Simulation summary

1. ZnVO3 in P-1, (001) surface, 19.9 Å film: MS1 maximum local spin moment 1.007 Bohr magnetons